First-principles data

ordered Sn0.25Ge0.5Si0.25 (I-42d), temperature: 300, doping: 20 by r2SCAN with spin-orbit coupling → conductivity effective mass at an electron concentration of 10²⁰ cm⁻³ and 300 K 0.18 m_0, peak thermoelectric power factor (PF) for electrons at room temperature with a constant relaxation time of 10 fs 20.5 μW/(cm K²), (S²σ)_max for electron doping along the highest-PF axis (CRTA, τ = 10 fs, T = 300 K) 23.2 μW/(cm K²), hole conductivity effective mass m*c (p = 10²⁰ cm⁻³, T = 300 K) 0.32 m_0, maximum p-type power factor at room temperature (τ = 10 fs) 5.9 μW/(cm K²), (S²σ)_max for hole doping along the highest-PF axis (CRTA, τ = 10 fs, T = 300 K) 6.2 μW/(cm K²)
2H-MoTe2 (P6_3/mmc), temperature: 300, doping: 20 by r2SCAN with spin-orbit coupling → conductivity effective mass at an electron concentration of 10²⁰ cm⁻³ and 300 K 0.61 m_0, peak thermoelectric power factor (PF) for electrons at room temperature with a constant relaxation time of 10 fs 25.9 μW/(cm K²), (S²σ)_max for electron doping along the highest-PF axis (CRTA, τ = 10 fs, T = 300 K) 27.4 μW/(cm K²), hole conductivity effective mass m*c (p = 10²⁰ cm⁻³, T = 300 K) 1.20 m_0, maximum p-type power factor at room temperature (τ = 10 fs) 11.8 μW/(cm K²), (S²σ)_max for hole doping along the highest-PF axis (CRTA, τ = 10 fs, T = 300 K) 15.7 μW/(cm K²)
LiTl5Ag4S10 (I-4), temperature: 300, doping: 20 by r2SCAN with spin-orbit coupling → conductivity effective mass at an electron concentration of 10²⁰ cm⁻³ and 300 K 0.29 m_0, peak thermoelectric power factor (PF) for electrons at room temperature with a constant relaxation time of 10 fs 0.8 μW/(cm K²), (S²σ)_max for electron doping along the highest-PF axis (CRTA, τ = 10 fs, T = 300 K) 0.8 μW/(cm K²), hole conductivity effective mass m*c (p = 10²⁰ cm⁻³, T = 300 K) 1.20 m_0, maximum p-type power factor at room temperature (τ = 10 fs) 10.5 μW/(cm K²), (S²σ)_max for hole doping along the highest-PF axis (CRTA, τ = 10 fs, T = 300 K) 11.2 μW/(cm K²)
Cs2InRhTe2Se2 (R-3m), temperature: 300, doping: 20 by r2SCAN with spin-orbit coupling → conductivity effective mass at an electron concentration of 10²⁰ cm⁻³ and 300 K 0.71 m_0, peak thermoelectric power factor (PF) for electrons at room temperature with a constant relaxation time of 10 fs 12.5 μW/(cm K²), (S²σ)_max for electron doping along the highest-PF axis (CRTA, τ = 10 fs, T = 300 K) 18.6 μW/(cm K²), hole conductivity effective mass m*c (p = 10²⁰ cm⁻³, T = 300 K) 1.28 m_0, maximum p-type power factor at room temperature (τ = 10 fs) 2.9 μW/(cm K²), (S²σ)_max for hole doping along the highest-PF axis (CRTA, τ = 10 fs, T = 300 K) 4.3 μW/(cm K²)